HSE06 predicts that the (010) surface of CoPt5 (Cmmm) (11.6 Å film) has an electronic density of states near the Fermi level (within about 0.2 eV) of 0.612 states/eV per atom, a degree of spin polarisation around E_F of 1.85 % and a maximum local spin moment of 2.561 μ_B. MACE-MPA-0 (machine-learned potential) predicts that In2SbSe (P4/mmm, #123) has a G_H of 21.79 GPa, a VRH Young's modulus of 56.48 GPa, an elastic stiffness constant C11 of 68.12 GPa, an elastic stiffness constant C12 of 42.33 GPa, an elastic stiffness constant C13 of 23.81 GPa and an elastic stiffness constant C33 of 99.94 GPa.